Computed values

When gamma-AgI (-3% biaxial strain in the (001) plane) is calculated with GW (G₀W₀@PBE), the calculated lowest direct band-gap energy E_dir is 2.271 eV. As measured, unstrained AgI (zincblende, F-43m) has a band gap of 2.8 eV. We ran MACE-MPA-0 (machine-learned potential) on NbAlN2 (P-3m1) (+2.4% biaxial strain in the (0001) plane) and found that its E_strain is 20.90 meV per atom and its average in-plane stress (σxx + σyy)/2 (tensile > 0) is 13.30 GPa.